Computed values

Within transition-state theory on RPBE//r2SCAN+rVV10, the reaction O-WCl4* + BH3 → O-WHCl3* + BH2Cl (ligand swap with a co-reactant; following O-H* + WCl5 → O-WCl4* + HCl; the grafted W is bonded to one O and one OH of the surface) on α-cristobalite SiO2(101) with 4.9 single silanols per nm² (1.63 nm² cell) (remark: not checked against measurements; a lower path may exist) is found to have a log10 of the surface reaction rate constant in s⁻¹, starting from the adsorbed state, at 100 °C of 5.1, a log10 of the surface reaction rate constant in s⁻¹, starting from the adsorbed state, at 200 °C of 7.1, a log10 of the surface reaction rate constant in s⁻¹, starting from the adsorbed state, at 300 °C of 8.4 and a log10 of the surface reaction rate constant in s⁻¹, starting from the adsorbed state, at 400 °C of 9.3.